Computed values

According to RPBE, the (11-20) surface of MgAu2TiGe2 [R3m] (4.3 Å film) has an electron affinity of 4.14 eV.
According to r2SCAN, the (100) facet of iridium platinum germanide IrPtGe2 [Pmn2_1] (d_slab = 3.7 Å) has a surface energy σ of 1.13 J/m2.
At the r2SCAN level, MoGeSi [I4mm] shows a lowest zone-center optical phonon frequency (negative if imaginary) of 198.3 1/cm.
At the PBE level, Si4C3Ge [Amm2] shows a density of electronic states g(E) within roughly 0.4 eV on either side of the Fermi level of 0.109 states/eV per atom.
According to HSE06, the (11-20) facet of scandium aluminum antimonide ScAlSb2 [R3m] (d_slab = 8.9 Å) (remark: doubtful: the cells may differ in a second way, such as a distortion that only some of them made, so their differences needn't come from the stated change) has an electron affinity of 4.52 eV.
According to PBEsol, YTeCl (11-20) [P6_3mc] (d_slab = 6.4 Å) has an ionization potential of 4.99 eV.
At the PBEsol level, the (100) facet of iridium telluride IrTe2 [C2/m] (d_slab = 10.0 Å) shows a density of electronic states g(E) within roughly 0.2 eV on either side of the Fermi level of 0.467 states/eV per atom.
At the PBEsol level, the (110) surface of chalcopyrite CuInSe2 [I-42d] (6.1 Å film) shows a ⟨dNN⟩ of 2.399 Å, a distance between the top and bottom atomic planes of the slab of 4.486 Å and a smallest interatomic separation of 2.320 Å.
At the PBE level, Li5VP2O9 [I4/mcm] shows a maximum site-projected spin moment of 1.493 μB.
According to LDA, a neutral Ga vacancy in zinc-blende GaAs [F-43m] (32-atom cell) (remark: doubtful) has a cell spin magnetic moment of 0.000 μB and a maximum site-projected spin moment of 0.000 μB.
At the r2SCAN level, a neutral O-site vacancy (site 1 of 2) in aluminum indium gallium oxide AlInGa2O6 [R3] (pure-element reservoirs, 40-atom supercell) shows an energy of formation of 4.54 eV.
According to PBEsol, L10 NiFe (110) (d_slab = 7.0 Å) has a ⟨dNN⟩ of 2.431 Å, a distance between the top and bottom atomic planes of the slab of 5.204 Å and a smallest interatomic separation of 2.424 Å.